First-principles data

According to r²SCAN, LaPd7Cu5 [Imm2] has a mean Bader basin volume (La) of 19.2 Å³, a mean Bader basin volume (Pd) of 16.6 Å³ and a mean Bader basin volume (Cu) of 11.7 Å³.

According to r²SCAN, ZrTiSb [Pnma] has a mean Bader basin volume (Zr) of 17.6 Å³, a mean Bader basin volume (Ti) of 14.2 Å³ and a mean Bader basin volume (Sb) of 30.3 Å³.

At the r2SCAN+rVV10 level, Ag2Sc2NpSe6 [C2/m] shows a mean Bader basin volume (Ag) of 19.6 Å³, a mean Bader basin volume (Sc) of 10.8 Å³, a mean Bader basin volume (Np) of 19.7 Å³ and a mean Bader basin volume (Se) of 31.2 Å³.

At the r²SCAN level, K2OsNCl5 [Pnma] shows a mean Bader basin volume (K) of 21.3 Å³, a mean Bader basin volume (Os) of 13.3 Å³, a mean Bader basin volume (N) of 17.9 Å³ and a mean Bader basin volume (Cl) of 30.1 Å³.